{"compound": "dried amorphous SiO2, with strained, exposed Si and 1.4 free OH per nm²", "system": "reaction O-H* + Si2Cl6 → O-Si(SiCl3)Cl2* + HCl (first ligand exchange; SiCl3 = trichlorosilyl), simulation cell of area 1.45 nm²", "method": "r2SCAN+rVV10", "remark": "this method missed its lab check on barriers; includes a rearrangement after desorption; may bind too strongly, as part of the slab is held; one patch of a glass that a learned potential made", "overall kinetic barrier (largest E_later − E_earlier over all pairs of states, counting desorption) [eV]": 0.88}